First-principles data

According to optB88-vdW, Nb2W2CN3 (P3m1) (remark: doubtful: it includes the strain energy of another functional's geometry) has a ΔE$_f$ of -0.84 eV per atom.

According to PBEsol, TiPdSi2 (Pmn21) has a ΔE$_f$ of -0.61 eV per atom.

According to rSCAN, CS$_2$ (Pa-3) (remark: doubtful: it includes the strain energy of another functional's geometry) has a ΔE$_f$ of 0.21 eV per atom.

According to r²SCAN, Cs$_2$CrF$_5$ (P4/mmm) has a ΔE$_f$ of -3.15 eV per atom.

At the HSE06 level, AlGeO3 (P-31m) (remark: doubtful: it includes the strain energy of another functional's geometry) shows a ΔE$_f$ of -2.40 eV per atom.

At the PBEsol level, HgPb2Br4 (C2/m) shows a ΔE$_f$ of -0.83 eV per atom.

According to RPA@PBEsol, MgRuAl (Pmmm) (remark: doubtful: it includes the strain energy of another functional's geometry) has a ΔE$_f$ of -0.24 eV per atom.

At the r²SCAN level, Pb$_3$P$_4$ (P-43m) shows a ΔE$_f$ of 0.33 eV per atom.

At the PET-OMAD-S (machine-learned potential) level, Mg$_6$IrCu$_2$ (P-3m1) shows a ΔE$_f$ of -0.05 eV per atom.

According to LDA, Au$_7$Ge (Fm-3m) has a ΔE$_f$ of 0.04 eV per atom.

At the PBEsol level, ordered CdSnS$_{1.5}$Se$_{0.5}$ (Cm) shows a ΔE$_f$ of -0.49 eV per atom.

According to PBEsol, SrCuIn (C2/m) has a ΔE$_f$ of -0.26 eV per atom.

At the r2SCAN-L level, TiB (Cmcm) shows a ΔE$_f$ of -0.84 eV per atom. Experimentally, TiB (Pnma) has a formation enthalpy of -160.25 kJ/mol (298 K).

At the MACE-MPA-0 (machine-learned potential) level, ordered HfTaSi$_{0.25}$Ge$_{0.75}$ (Amm2) shows a ΔE$_f$ of -0.57 eV per atom.

At the SevenNet-0+D3(BJ) (machine-learned potential) level, ordered Cd$_{1.5}$Hg$_{0.5}$BeTe$_3$ (P3m1) shows a ΔE$_f$ of -0.24 eV per atom.

At the PBEsol level, BeAg2GeS4 (I-4) shows a ΔE$_f$ of -0.46 eV per atom.